First-principles data

HSE06 run on ZrSiO₄ (I4₁/amd), N(O)-P(Si) pair, charge -1, spin 1/2, about C1 symmetry, nucleus: P with 3 O at 1.55 to 1.57 Å and 1 N at 1.56 Å, part of the defect, 3.68 Å from the atom with the most spin (remark: this charge is never the stable one) finished: net spin on the atom (in its Voronoi cell) = 0.006 electrons, net p spin on the atom (in its PAW sphere) = 0.002 electrons, net d spin on the atom (in its PAW sphere) = 0.003 electrons
r²SCAN+rVV10 run on AlN(10-10) surface with each top-layer Al capped by one NH₂ and each top-layer N by one H, band of the scissor of NH2 bonded to Al and Hf (one mode per cell) at the reacting site before the step N-H* + N-Hf(NH2)3* → (N)2Hf(NH2)2* + NH3 (earlier: HfCl4 binds at N-H and loses Cl as HCl, then NH3 replaces the grafted group's Cl with NH2, releasing HCl (three times)), in-plane cell area of 0.9 nm² finished: harmonic wavenumber = 1592 cm-1, harmonic wavenumber with D in place of H = 1170 cm-1
r2SCAN run on θ-Al₂O₃, V(Al) center, at the Al site with 4 O neighbors (average distance 1.77 Å), spin moment 1 μB in the -2 charge state and 0 μB in the -3 charge state (remark: an unsure charge correction; such energies were too low in their lab check) finished: vertical emission energy if radiative (electron capture at charge -2) = 2.61 eV, vertical photoionization energy (electron release from charge -3) = 4.90 eV, vertical emission energy if radiative (hole capture at charge -3) = 0.66 eV, vertical photoionization energy (hole release from charge -2) = 2.96 eV
r²SCAN+rVV10 run on antipolar o-HfO₂ (Pbca) with 12.5% Tm cation substitution compensated by 3.12% vacancies on the O sublattice, no applied stress, one SQS realization with cell contents Hf₂₈Tm₄O₆₂ finished: effective coordination number of Tm = 6.7, mean bond length of Tm = 2.264 Å, effective coordination number of Hf = 6.6, mean bond length of Hf = 2.125 Å, effective coordination number of O = 3.4, mean bond length of O = 2.136 Å
r2SCAN run on NiSi (Pnma), As-N pair (As on Si's site and N off-centre on a vacant Ni site), structure type: MnP, supercell size: 96 sites (remark: not checked against measurements; may include binding to the vacancy beside N; the interaction reaches far, so further shells and periodic images may matter) finished: binding energy (of the most stable configuration found, positive if they attract) = 0.264 eV
RPBE//r²SCAN+rVV10 run on initially clean Ir(111) after adsorption of 15.7 O atoms per nm², reaction H2O(g) → O(surface) + H2(g), surface area of 0.76 nm² per cell (remark: r2SCAN+rVV10 missed its lab check; a rebuilt layer, which a real surface needn't reach) finished: mean reaction energy (from zero up to this coverage) = 1.59 eV
r2SCAN run on (001)-oriented fluorinated monoclinic HfO₂ with 7.6 bridging F per nm², then modified by 0.9 exchanges per nm² of O for 2 F, recoil ejection of HfF from the surface, outward-normal kick to the whole HfF group, 3 Hf-O and 3 Hf-F bonds to the surface, Hf 1.70 Å below the highest atom, 1.06 nm² cell, 0 K (remark: on a coarse k-mesh that may miss the band edges) finished: calculated band gap of the slab (before the kick) = 4.77 eV
LDA run on Mg-doped polar orthorhombic Hf₀.₅Zr₀.₅O₂ (Pca2₁) with Mg on 6.25% of cation sites and charge-compensating vacancies on 3.12% of O sites, (111) epitaxial film, -2% biaxial strain, alloy modeled by one Hf₁₅Zr₁₅Mg₂O₆₂ SQS, polarization reversal of 32 formula units along the lowest path found without constraints (remark: not checked against measurements) finished: switching barrier = 14.8 meV per formula unit
RPBE//rev-vdW-DF2 run on reaction Ti(N(CH3)2)Cl2* → Ti(N(CH3)2)Cl* + Cl* on Si/Ti-terminated Ti5Si3(0001) (remark: this method puts whole depositions too far uphill; the program warned about an electronic state) finished: reaction energy (each species adsorbed separately) = -0.33 eV
ωB97X-D3(BJ) run on Nb(CH₃)₃Cl₂ + SiH₃N(CH₃)₂ → Nb(N(CH₃)₂)(CH₃)₃Cl + SiH₃Cl (ligand exchange, gas phase) finished: reaction entropy at 298 K and 1 bar = -13.5 J/(mol K), zero-point contribution to the reaction enthalpy = 0.6 kJ/mol
PBEsol run on S atom migration along the coincidence-matched Cu(111)/TiN(111) heterointerface with N-terminated TiN, 4:3 coincidence cell, rotation angle 30°, TiN strained by -2.4% and -2.4% (remark: the same calculation in r2SCAN missed its lab check; an idealized interface) finished: segregation energy from its most stable site in bulk Cu (negative if bound) = -0.02 eV
r2SCAN run on In (I4/mmm), body-centred tetragonal structure, in shear on (011) along [11-1], other stresses relaxed (remark: in r2SCAN the structure is unstable, or nearly so, even before it's strained) finished: volume change (at 4.8% shear strain) = 0.0 %
r2SCAN run on indium zinc oxide (amorphous, 1 In per 3 Zn), O atom (bonded to 4 Zn; to 1 In and 3 Zn without the defect; 3.24 Å from the defect) at an O vacancy (charge +2; the missing O was bonded to 3 In and 1 Zn; nearest metals In at 2.0 Å, Zn at 2.3 Å, In at 2.4 Å, In at 2.7 Å and In at 3.5 Å) (remark: such values missed their lab check; a learned potential made the glass; includes a lasting rearrangement of the glass) finished: quadrupole coupling C_Q of ¹⁷O = 4.41 MHz, field-gradient asymmetry η = 0.79
r2SCAN run on 3C-SiC:Be (F-43m, [Be] = 1.5×10²¹ cm⁻³, 3.12% of Si sites), ordered neutral dopants, r2SCAN lattice parameters of the pristine host, site symmetry 3m (remark: not checked against measurements; another form is close in energy, and other methods may prefer it) finished: mean nearest-neighbor distance of Be = 1.936 Å, shortest nearest-neighbor distance of Be = 1.836 Å, longest nearest-neighbor distance of Be = 2.237 Å, displacement of Be from the lattice site = 0.21 Å, magnetic moment per dopant = 0.80 μB, mean nearest-neighbor distance of the replaced atom in the undoped host = 1.887 Å
rev-vdW-DF2 with HSE06 band edges run on ordered Mg₀.₅Zn₀.₅O (Pmc2₁), P(O) center, ordered alloy structure, 2a position with a local environment of 2 Mg and 2 Zn at distances averaging 1.98 Å, each μ fixed at its elemental reference value (remark: not checked against measurements) finished: formation energy with Fermi level in mid gap = 6.21 eV, most stable charge with Fermi level in mid gap = 1 e
PBEsol run on wurtzite ZnO co-doped with Na (16.7% of cation sites) and B (16.7% of cation sites), no applied stress, one SQS realization with cell contents Zn₃₂Na₈B₈O₄₈ (remark: not checked against measurements) finished: electromechanical coupling kt² = 9.0 %